First-principles data

crystal; symmetry; method; HSE06-calculated overall uniaxial share of spin polarisation at the conduction band edge [%]; valence-band-edge valley splitting calculated with HSE06 [meV]; HSE06 lowest direct band gap minus fundamental band gap, both including spin–orbit coupling [eV]
HgGa2Se4; I-42m; HSE06 with spin-orbit coupling; 50; 0.000; 0.00